Calculated properties

r²SCAN gives CsCF5 [Amm2, No. 38] an energy of formation of -2.2 eV/atom.
r2SCAN+U gives Cs2CoPd3F12 [P-1, No. 2] an energy of formation of -2.0 eV/atom.
r2SCAN+rVV10 gives Tl3In2Br5 [C2/m, No. 12] an energy of formation of -0.8 eV/atom.
r²SCAN gives Ba4SrAu3 [Cc, No. 9] an energy of formation of -0.6 eV/atom.
r²SCAN predicts that Rb2W2O7 [P21/c, No. 14] has an energy of formation of -2.4 eV/atom.
r²SCAN predicts that ZrPtSi3 [P2/m, No. 10] has an energy of formation of -0.7 eV/atom.
r²SCAN gives Li2SmSbS4 [P2/m, No. 10] an energy of formation of -1.4 eV/atom.
r2SCAN+rVV10 predicts that Sc2Se5O13 [P-1] has an energy of formation of -1.6 eV/atom.
r²SCAN gives BaVSbO6 [P-31c, No. 163] an energy of formation of -2.4 eV/atom.
r2SCAN+U gives AcMn2O6 [P-31m, No. 162] an energy of formation of -2.3 eV/atom.
r²SCAN predicts that K3MnZr2S6 [C2/m, No. 12] has an energy of formation of -1.6 eV/atom.
r2SCAN+rVV10 gives NpHIBr [R3m, No. 160] an energy of formation of -1.4 eV/atom.
r²SCAN predicts that CeU4CN4 [R-3m] has an energy of formation of -1.3 eV/atom.
r²SCAN gives Cs2AuF4 [P4/mmm, No. 123] an energy of formation of -2.2 eV/atom.
r²SCAN gives Y6Pd2Zn [Immm, No. 71] an energy of formation of -0.5 eV/atom.
r²SCAN gives Y6CoIn2 [Fm-3m, No. 225] an energy of formation of -0.3 eV/atom.
r2SCAN+rVV10 gives K2Ag2SrCl6 [C2/m, No. 12] an energy of formation of -1.8 eV/atom.
r²SCAN predicts that Mg4PdPtSi2 [P-6m2, No. 187] has an energy of formation of -0.6 eV/atom.
r²SCAN predicts that MgZnIn14 [P4/mmm, No. 123] has an energy of formation of 0.0 eV/atom.
r2SCAN+rVV10 gives K3Sc2AlSe6 [C2/m, No. 12] an energy of formation of -1.6 eV/atom.
r2SCAN+U+rVV10 predicts that Rb3Tl3CrCl8 [C2/m, No. 12] has an energy of formation of -1.6 eV/atom.
r²SCAN predicts that La2CuAg [P4/mmm, No. 123] has an energy of formation of -0.2 eV/atom.
r2SCAN+rVV10 gives YVSeS3 [P-1, No. 2] an energy of formation of -1.4 eV/atom.
r²SCAN predicts that Y6SnSe2S3 [C2/m] has an energy of formation of -1.9 eV/atom.
r2SCAN+rVV10 predicts that AgTeS2 [Pmn21, No. 31] has an energy of formation of 0.0 eV/atom.
r2SCAN+rVV10 predicts that K2Pb2SeS2 [C2/m] has an energy of formation of -0.9 eV/atom.
r2SCAN+U gives Cd3PuO6 [P-1, No. 2] an energy of formation of -1.8 eV/atom.
r²SCAN gives Y8PtAs3Se4 [R-3m, No. 166] an energy of formation of -1.9 eV/atom.
r²SCAN gives Hf4Co3Ru [I4/mmm, No. 139] an energy of formation of -0.5 eV/atom.
r²SCAN gives ZrNbAlC [P63mc, No. 186] an energy of formation of -0.7 eV/atom.
r2SCAN+rVV10 predicts that CaBi2 [I41/amd, No. 141] has an energy of formation of -0.6 eV/atom.
r2SCAN+rVV10 gives Ca2YTe3 [Immm, No. 71] an energy of formation of -1.8 eV/atom.